Within rev-vdW-DF2, a vertical stack of monolayer PtSe₂ (top) and polar monolayer CuBiP₂Se₆ (bottom) (√3×√3 on 1×1, rotated 30°, polar layer strained to match, dipole switched from pointing away from PtSe₂ to pointing toward it) (remark: not checked against measurements; sensitive to the choice of valence shells) is found to have an energy difference per unit area (final minus initial) of -0.38 meV/Å^2.